DFT results

HSE06 on r2SCAN geometries gives an O atom (bonded to 3 In and 1 Zn; 3.32 Å from the defect) at an O vacancy holding two H (charge +2; as one H on metal and a hydroxyl; the missing O was bonded to 2 Ga and 1 Zn; nearest metals Ga at 1.8 Å, Zn at 1.9 Å, Ga at 2.8 Å, Ga at 3.2 Å and In at 3.5 Å) in amorphous In-Ga-Zn oxide (In:Ga:Zn = 10:1:1) (remark: such values missed their lab check; a learned potential made the glass) a nuclear quadrupole coupling constant C_Q of ¹⁷O of 2.72 MHz.

r2SCAN on r2SCAN+rVV10 geometries predicts that the reaction Mg-O + NH3 → Mg-NH2 + H-O of one molecule with one Mg-O bond in non-crystalline MgSiO3 (one representative site: d(Mg–O) = 1.96 Å, attacked Mg neighbors 4 O, leaving O neighbors 1 Si + 3 Mg, ∠Mg–O–X = 90°, 95°, 156° from this bond) (remark: not checked against measurements; a learned potential made the glass; other bonds change too; the search is unsure in glasses with a metal) has a reactant complex energy with respect to the isolated molecule and the empty glass of 1.01 eV.

transition-state theory on rev-vdW-DF2 on r2SCAN+rVV10 geometries predicts that one Cl atom on a suspended h-BN monolayer with a B-centred tetravacancy (the B and its three nearest neighbours removed) (remark: not checked against measurements; bonds of the sheet break open; only between two bound sites, not for getting free; leaving the opening costs more; rough, by a factor of ten or more; no tunnelling) has a decadic logarithm of the rate coefficient in s⁻¹ for surmounting the through-sheet barrier from the landing site at 25 °C of -2.2 and a decadic logarithm of the rate coefficient in s⁻¹ for surmounting the through-sheet barrier from the landing site at 400 °C of 5.7.

r2SCAN meta-GGA predicts that an interfacial Si vacancy (V_Si) at SiO2/Si(001), model 3 (site with 4 bonded Si neighbours, 2.1 Å into Si from interface 1) (remark: one site in one model; one charge is only metastable; the defect moves or rebonds away from this site; includes a wider rearrangement of the stack; its rebonding leaves an atom further out short of a bond; the same calculation in HSE06 missed its lab check) has a +2/+1 trap level above the silicon valence band edge of -0.21 eV and a -1/-2 trap level above the silicon valence band edge of 1.18 eV.